Computed values

Crystal & System & Theory & Remark & Result \\
\hline
uncoated ZrN(100) substrate & ordered monolayer of the amine C12H27N (R-NH2 → RNH2*, R = dodecyl), 4.77 molecules per nm², 1 per cell & r²SCAN+rVV10 on rev-vdW-DF2 geometries & not checked against measurements & reaction energy per molecule (from the uncoated surface and the gas, negative if favourable) -1.90 eV; work function of the uncoated surface 2.28 eV \\
bare rutile SnO2(110) & ordered monolayer of the phosphonic acid C6H6F9O3P (R-PO(OH)2 → RPO3H* + H*, R = 1H,1H,2H,2H-perfluorohexyl, H* on a surface anion), 1.86 molecules per nm², 2 per cell & BEEF-vdW on rev-vdW-DF2 geometries & not checked against measurements; sensitive to the slab's thickness; protons moved, so the layer isn't quite the equation's product & reaction energy per molecule (from the uncoated surface and the gas, negative if favourable) -3.67 eV \\
adsorbate-free wurtzite-structure ZnO(10$\bar{1}$0) & ordered monolayer of the carboxylic acid C12H25NO2 (R-COOH → RCOO* + H*, R = 11-aminoundecyl, H* on a surface anion), 4.47 molecules per nm², 3 per cell & optB88-vdW on rev-vdW-DF2 geometries & not checked against measurements & reaction energy per molecule (from the uncoated surface and the gas, negative if favourable) -3.42 eV \\
bare Ir(111) surface & ordered monolayer of the phosphonic acid C10H6F17O3P (R-PO(OH)2 → RPO3H* + ½ H2, R = 1H,1H,2H,2H-perfluorodecyl), 2.24 molecules per nm², 1 per cell & BEEF-vdW on rev-vdW-DF2 geometries & not checked against measurements; a thicker slab probably binds a little more strongly & reaction energy per molecule (from the uncoated surface and the gas, negative if favourable) -1.32 eV \\
bare TiC(100) & ordered monolayer of the carboxylic acid C13H26O2 (R-COOH → RCOO* + ½ H2, R = dodecyl), 5.36 molecules per nm², 1 per cell & optB88-vdW on rev-vdW-DF2 geometries & not checked against measurements & reaction energy per molecule (from the uncoated surface and the gas, negative if favourable) -2.46 eV \\
bare Au(111) & ordered monolayer of the carboxylic acid C7H6O2 (R-COOH → RCOO* + ½ H2, R = phenyl), 3.43 molecules per nm², 1 per cell & BEEF-vdW on rev-vdW-DF2 geometries & not checked against measurements; without the herringbone reconstruction & reaction energy per molecule (from the uncoated surface and the gas, negative if favourable) 0.37 eV; work function of the uncoated surface 5.37 eV \\
bare WC(0001), ending in W & ordered monolayer of the thiol C12H26S (R-SH → RS* + ½ H2, R = dodecyl), 3.9 molecules per nm², 2 per cell & optB88-vdW on rev-vdW-DF2 geometries & not checked against measurements & reaction energy per molecule (from the uncoated surface and the gas, negative if favourable) -3.79 eV \\
uncoated RuAl(110) substrate & ordered monolayer of the phosphonic acid C4H11O3P (R-PO(OH)2 → RPO3H* + ½ H2, R = butyl), 3.99 molecules per nm², 1 per cell & r²SCAN+rVV10 on rev-vdW-DF2 geometries & not checked against measurements; r2SCAN+rVV10's magnetism here may be an artefact & reaction energy per molecule (from the uncoated surface and the gas, negative if favourable) -2.34 eV; work function of the uncoated surface 4.80 eV \\